According to GGA-PBEsol, the (001) face of marcasite-type NiSe2 (slab thickness = 5.4 Å) has a calculated Eg of 0.00 eV.